| Compound | Symmetry | System | Functional | Median phonon mean free path for heat conduction [nm] | v<sub>median</sub> of heat-carrying phonons [km/s] | Median heat-carrier lifetime [ps] |
|---|---|---|---|---|---|---|
| Mg<sub>2</sub>VO<sub>3</sub>(PO<sub>4</sub>) | Cm, No. 8 | temperature: 300 K | DFT (r2SCAN) | 14 | 3.8 | 3.1 |
| barium tin vanadium oxide (BaSnV<sub>2</sub>O<sub>8</sub>) | P-3, No. 147 | temperature: 300 K | DFT (r2SCAN) | 1.5 | 2.0 | 0.81 |
| HoVO4 | I41/amd | at 300 K | DFT (r2SCAN) | 35 | 3.0 | 11 |
| AlSiP | R3m, No. 160 | temperature: 300 K | DFT (r2SCAN) | 220 | 4.4 | 48 |
| Ag2ZnSiTe4 | I-4 | at 300 K | r²SCAN+rVV10 | 36 | 1.5 | 22 |
| rubidium tantalum tungsten oxide (RbTaWO<sub>6</sub>) | Ima2, No. 46 | temperature: 300 K | DFT (r2SCAN) | 3.7 | 2.3 | 1.5 |
| BaLa2Cr2O7 | I4/mmm | at 600 K | r²SCAN+U | 25 | 3.5 | 7.2 |
| A15 Mo<sub>3</sub>Ge | - | temperature: 600 K | DFT (r2SCAN) | 17 | 2.8 | 7.5 |
| potassium copper oxide (K<sub>3</sub>Cu<sub>2</sub>O<sub>4</sub>) | Cmcm, No. 63 | temperature: 600 K | DFT (r2SCAN) | 3.3 | 2.6 | 1.4 |
| cesium manganese palladium fluoride (Cs<sub>4</sub>Mn<sub>2</sub>PdF<sub>12</sub>) | I4<sub>1</sub>/amd, No. 141 | temperature: 300 K | r²SCAN+U | 9.8 | 1.6 | 5.1 |
| CaSeO<sub>3</sub> | P2<sub>1</sub>/c, No. 14 | temperature: 300 K | DFT (r2SCAN) | 17 | 2.8 | 5.5 |
| Na2ZnPt2O6 | C2/m | at 300 K | DFT (r2SCAN) | 28 | 3.0 | 9.1 |
| Hf2ZrPd4Sb4 | I-42m | at 300 K | DFT (r2SCAN) | 90 | 2.2 | 35 |
| CdIn<sub>2</sub>SiAs<sub>4</sub> | I-42m, No. 121 | temperature: 300 K | r²SCAN+rVV10 | 200 | 2.2 | 85 |
| calcium chromium oxide (CaCr<sub>2</sub>O<sub>4</sub>) | Pmmn, No. 59 | temperature: 300 K | r²SCAN+U | 64 | 4.5 | 12 |
| Mg3BN3 | P63/m | at 300 K | DFT (r2SCAN) | 45 | 5.6 | 8.8 |